First-principles data

- Ge$_2$TiV (space group Pmmm, orthorhombic), at 6 GPa: PBE calculated band gap 0.00 eV
- ClHg$_2$P (space group P3m1, trigonal), on the lattice of Cd2PCl: PBE density of states within about 0.2 eV of the Fermi level 0.152 states/eV per atom
- HfTi2VS8 (space group Pmmm): PBE volume 20.3 Å³ per atom
- CSiTaZr (space group R3m, rhombohedral), at 3 GPa: PBE change in volume -1.661 %
- Cd2ZnS3 (space group Imm2), at 6 GPa: PBE (remark: without LO-TO splitting) highest zone-center phonon 342 cm⁻¹
- GeSiO4 (space group P21): PBEsol (remark: without LO-TO splitting) highest zone-center phonon 1136 cm⁻¹
- BiCa$_3$P (space group Pm$\bar{3}$m, cubic): GLLB-SC calculated band gap 1.15 eV
- half-Heusler BiDyPt: AM05+U magnetic moment 1.64 μB per atom
- CdCu$_4$MgSe$_8$Si$_2$ (space group Pm, monoclinic): PBE electron effective mass 0.11 electron masses
- FeGeSn (space group Ima2, orthorhombic), no spin: LDA calculated band gap 0.00 eV
- AsIn$_3$P$_2$ (space group P3m1, trigonal): r2SCAN elastic constant C33 122.8 GPa, elastic constant C44 28.34 GPa, Poisson's ratio (Hill average) 0.285, Vickers hardness (empirical estimate) 4.893 GPa, longitudinal speed of sound in a polycrystal 4.643 km/s, transverse speed of sound in a polycrystal 2.546 km/s
- SiC (carborundum) (space group P$\bar{6}$m2, hexagonal): SCAN density of states within about 0.2 eV of the Fermi level 0.261 states/eV per atom, mean Fermi velocity 11.51 10⁵ m/s
- CaCr$_2$O$_6$Sn (space group C2, monoclinic): PBE+U volume 12.3 Å³ per atom
- SrCu2O3 (space group Cmmm), -3.6% biaxial strain in the (010) plane: PBEsol density of states within about 0.2 eV of the Fermi level 0.330 states/eV per atom, energy relative to the unstrained cell 21.88 meV/atom, mean in-plane stress, positive in tension -7.441 GPa
- C$_5$NbTa$_2$W$_2$ (space group R$\bar{3}$m, rhombohedral), at 7.5 GPa: PBEsol change in volume -1.994 %
- BaTi2Sb2S (space group P4/mmm): r2SCAN density of states within about 0.2 eV of the Fermi level 0.549 states/eV per atom, spin polarisation near the Fermi level 46.11 %, largest spin moment on one atom 0.961 μB
- AsCd$_2$Cl (space group P3m1, trigonal), +2% uniaxial strain along [0001]: B3LYP calculated band gap 0.00 eV
- ordered chalcopyrite zinc tin diphosphide, -1.5% uniaxial strain along [001]: PBEsol mean transverse strain 0.515 %
- Ag$_3$Au$_3$GaSb (space group R3m, rhombohedral): PBE (remark: doubtful) lattice constant c 23.52 Å
- Ge$_2$HfSi$_2$Ti (space group C2, monoclinic): PBE density 7.323 g/cm³, mean distance to the nearest neighbour 2.643 Å, lattice constant a 5.049 Å, lattice constant b 8.646 Å, lattice constant c 5.109 Å, β of the conventional cell 119.5 °
- Nd2FeO4 (space group I4/mmm): SevenNet-0 (machine-learned potential) lowest optical phonon at the zone centre (negative if imaginary) 101.7 cm⁻¹
- CrNbS4 (space group P-6m2), -1% biaxial strain in the (0001) plane: revTPSS (remark: doubtful) calculated band gap 0.00 eV
- B$_2$LiZn (space group P$\bar{6}$m2, hexagonal): r2SCAN density of states within about 0.2 eV of the Fermi level 0.139 states/eV per atom
- CoGa$_5$Hf (space group P4/mmm, tetragonal): optB86b-vdW density of states within about 0.2 eV of the Fermi level 0.368 states/eV per atom
- AgCoZn$_2$ (space group P4/mmm, tetragonal), -0.5% biaxial strain in the (001) plane: WC (remark: doubtful) density of states within about 0.2 eV of the Fermi level 0.543 states/eV per atom
- IO$_4$Rb (space group F$\bar{4}$3m, cubic), at 6 GPa: mBJ calculated band gap 4.07 eV
- TaWSe8 (space group P422): PET-OMat-S (machine-learned potential) (remark: without LO-TO splitting) highest zone-center phonon 223 cm⁻¹
- InGa2AlSb4 (space group R3m), -1% biaxial strain in the (11-20) plane: PBE energy relative to the unstrained cell 1.850 meV/atom, mean in-plane stress, positive in tension -0.915 GPa
- SSeZn$_2$ (space group Cm, monoclinic): MACE-MPA-0 (machine-learned potential) volume 22.0 Å³ per atom
- O$_4$RuV (space group Cmmm, orthorhombic), -1.2% uniaxial strain along [001]: r2SCAN (remark: doubtful: it includes the strain energy of another functional's geometry) energy relative to the unstrained cell 0.536 meV/atom
- beta-gallia (space group C2/m, monoclinic), +1.5% uniaxial strain along [100]: HSE06@PBE calculated band gap 3.96 eV; vs experimental value: unstrained Ga2O3 (C2/m): band gap 4.9 eV (direct)
- NbSeTe, freestanding sheet, on the lattice of ReSeTe: PBE density of states within about 0.2 eV of the Fermi level 0.675 states/eV per atom